{"formula": "beta-Si3N4", "case": "Ti–P defect pair (Ti_Si–P_Si)", "xc": "HSE06", "binding energy (positive if they attract) (Fermi level at the valence band's top) [eV]": 0.18, "binding energy (positive if they attract) (Fermi level at mid-gap) [eV]": 0.22, "binding energy (positive if they attract) (between neutral defects) [eV]": 2.07}
{"formula": "baddeleyite-type HfO2", "case": "H–Ba defect pair (H_i–Ba_Hf)", "xc": "HSE06", "remark": "the host may rearrange around Ba_Hf(0)", "binding energy (positive if they attract) (between neutral defects) [eV]": 4.44}
{"formula": "ZnTe", "sg": "F-43m", "case": "Cl on Te's site next to interstitial H", "xc": "r2SCAN", "binding energy (positive if they attract) (Cl_Te(+1) + H_i(+1) → Cl_Te–H_i(+2)) [eV]": -0.28, "binding energy (positive if they attract) (Cl_Te(+1) + H_i(-1) → Cl_Te–H_i(0)) [eV]": 1.19}
{"formula": "hexagonal GaN", "case": "Sc–P defect pair (Sc_Ga–P_N)", "xc": "r2SCAN", "binding energy (positive if they attract) (P_N(+1) + Sc_Ga(0) → P_N–Sc_Ga(+1)) [eV]": -0.24, "binding energy (positive if they attract) (P_N(0) + Sc_Ga(0) → P_N–Sc_Ga(0)) [eV]": -0.27}
{"formula": "ZnGaInO4", "sg": "No. 10", "case": "vacancy–Sn defect pair (Vac_Ga–Sn_Ga), long-range-ordered alloy", "xc": "PBE0", "remark": "v_Ga can rearrange into a lower defect", "binding energy (positive if they attract) (Sn_Ga(+1) + v_Ga(-3) → Sn_Ga–v_Ga(-2)) [eV]": 1.43}
{"formula": "CuAu-I ordered In0.5Ga0.5As", "case": "vacancy–Zn defect pair (Vac_Ga–Zn_Ga), long-range-ordered alloy", "xc": "HSE06", "remark": "Zn_Ga–v_Ga(-2) is lower with its parts further apart; the host may rearrange around Zn_Ga–v_Ga(-2); Zn_Ga–v_Ga can rearrange into a lower defect; v_Ga can rearrange into a lower defect", "binding energy (positive if they attract) (Zn_Ga(-1) + v_Ga(-1) → Zn_Ga–v_Ga(-2)) [eV]": -0.06}
{"formula": "zincblende GaAs", "case": "vacancy–S defect pair (Vac_As–S_As)", "xc": "HSE06", "remark": "the host may rearrange around S_As–v_As(0); S_As–v_As can rearrange into a lower defect; v_As can rearrange into a lower defect", "binding energy (positive if they attract) (Fermi level at mid-gap) [eV]": 0.36, "binding energy (positive if they attract) (between neutral defects) [eV]": 1.30}
{"formula": "beta-Ga2O3", "sg": "No. 12", "case": "H–Li defect pair (H_i–Li_Ga)", "xc": "r2SCAN", "remark": "the host may rearrange around Li_Ga–H_i(+2)", "binding energy (positive if they attract) (Li_Ga(+1) + H_i(+1) → Li_Ga–H_i(+2)) [eV]": 0.13}
{"formula": "ordered Hf0.5Zr0.5O2", "sg": "No. 7", "case": "Si–F defect pair (Si_Hf–F_O), long-range-ordered alloy", "xc": "r2SCAN", "remark": "some electrons of Si_Hf(-2) may be the host's own", "binding energy (positive if they attract) (F_O(+1) + Si_Hf(-2) → F_O–Si_Hf(-1)) [eV]": 0.64}
{"formula": "diamond cubic Si", "case": "Te–In defect pair (Te_Si–In_Si)", "xc": "r2SCAN", "binding energy (positive if they attract) (In_Si(-1) + Te_Si(+2) → In_Si–Te_Si(+1)) [eV]": 1.32}
{"formula": "4H-SiC", "sg": "No. 186", "case": "As–As defect pair (As_Si–As_Si)", "xc": "HSE06", "binding energy (positive if they attract) (Fermi level at the valence band's top) [eV]": -0.48, "binding energy (positive if they attract) (Fermi level at mid-gap) [eV]": -0.48}
{"formula": "cubic GaSb", "case": "Ga–Be defect pair (Ga_Sb–Be_Ga)", "xc": "HSE06", "remark": "Ga_Sb(0) may not be converged", "binding energy (positive if they attract) (Fermi level at the valence band's top) [eV]": 0.14, "binding energy (positive if they attract) (between neutral defects) [eV]": 0.14}
{"formula": "α-Al2O3", "sg": "No. 167", "case": "Zn–Ti defect pair (Zn_Al–Ti_Al)", "xc": "PBE0", "binding energy (positive if they attract) (Ti_Al(+1) + Zn_Al(+1) → Ti_Al–Zn_Al(+2)) [eV]": -0.21, "binding energy (positive if they attract) (Ti_Al(+1) + Zn_Al(0) → Ti_Al–Zn_Al(+1)) [eV]": 0.20, "binding energy (positive if they attract) (Ti_Al(+1) + Zn_Al(-1) → Ti_Al–Zn_Al(0)) [eV]": 0.69, "binding energy (positive if they attract) (Ti_Al(0) + Zn_Al(-1) → Ti_Al–Zn_Al(-1)) [eV]": 0.14, "binding energy (positive if they attract) (Ti_Al(-1) + Zn_Al(-1) → Ti_Al–Zn_Al(-2)) [eV]": -0.44}
{"formula": "α-quartz SiO2", "sg": "No. 154", "case": "Mg–Al defect pair (Mg_Si–Al_Si)", "xc": "r2SCAN", "remark": "the host may rearrange around Mg_Si(0)", "binding energy (positive if they attract) (Al_Si(-1) + Mg_Si(0) → Al_Si–Mg_Si(-1)) [eV]": 0.53}
{"formula": "C-type Sc2O3", "case": "scandium–oxygen divacancy (Vac_Sc–Vac_O)", "xc": "r2SCAN", "binding energy (positive if they attract) (v_O(+2) + v_Sc(-3) → v_O–v_Sc(-1)) [eV]": 2.54, "binding energy (positive if they attract) (v_O(+1) + v_Sc(-3) → v_O–v_Sc(-2)) [eV]": 1.36, "binding energy (positive if they attract) (v_O(0) + v_Sc(-3) → v_O–v_Sc(-3)) [eV]": 0.22}
{"formula": "rutile SnO2", "sg": "No. 136", "case": "Sb–Sb defect pair (Sb_Sn–Sb_Sn)", "xc": "PBE0", "binding energy (positive if they attract) (Sb_Sn(+1) + Sb_Sn(+1) → Sb_Sn–Sb_Sn(+2)) [eV]": -0.37}